Calculated properties

TPSS gives an ultrathin sheet of GaSe₂ (P1̄) (1 layer) an ionization potential of 4.66 eV. PBEsol gives As on the Si site (As_Si) in Y₂PtSi₃ (P6/mmm) (1 in 12) a density of states within about 0.4 eV of the Fermi level of 0.331 states/eV per atom. PBEsol predicts that TaIr₅(100) (Cmmm) (5.8 Å film) has a surface energy of 3.56 J/m². PBEsol predicts that Ti₂CuAl₃ (P6₃/mmc) has a net moment of 0.12 μB per atom. PBEsol gives Ti substituting for Hf (16-fold site) in HfCr3 (C2/m) (1 in 9) a substitution energy of 0.04 eV. HLE16 gives Bi2Sb2SeTe5 (P2/m) an onset of strong absorption (10 per μm) of 1.289 eV, a reflectance at 589 nm of 61.50 %, a refractive index at 589 nm of 5.845, a refractive index at 193 nm of 0.980 and an extinction coefficient at 193 nm of 0.753. PET-OMAD-S (machine-learned potential) predicts that Al₄NPAs₂ (Pmm2) has a bulk modulus of 88 GPa. evGW0@r2SCAN gives Zn₂NI (Pnma) a computed widest gap near the Fermi level of 3.262 eV and a computed gap between filled and empty levels of 3.262 eV. optB88-vdW gives Zr₄IrPt₇Ag₄ (C2) (far pair) a density of states within about 0.4 eV of the Fermi level of 0.382 states/eV per atom. PBEsol predicts that a neutral Pd-on-Rh antisite defect (Pd_Rh) (site 2 of 3) in Y₆Rh₅Pd (Cmmm) (36-atom cell) has a density of states within about 0.4 eV of the Fermi level of 0.498 states/eV per atom. r2SCAN gives Hf on the vanadium site (Hf_V) in VNbO₄ (Pmma) (1 in 4) (remark: doubtful) a substitution energy of -2.15 eV. rev-vdW-DF2 gives Cd₄SnS₅(110) (I4/mmm) (10.9 Å film) a density of states within about 0.2 eV of the Fermi level of 0.084 states/eV per atom. r2SCAN+SOC predicts that PtAg₈(001) (I4/mmm) (4.0 Å film) (remark: doubtful) has a work function of 4.56 eV. SOGGA11 predicts that Ti₂CrIr (Fm3̄m) has a net moment of 0.00 μB per atom. HSE06 gives Fe₃Al₅(110) (P4/mmm) (4.1 Å film) (remark: doubtful: it includes the strain energy of another functional's geometry) a surface energy of 0.95 J/m². mBEEF predicts that a neutral Au-site vacancy (V_Au) (next to 5 In and 3 Sn) in Au₄In₄Sn₃Sb (P1) (36-atom cell) has a density of states within about 0.4 eV of the Fermi level of 0.379 states/eV per atom.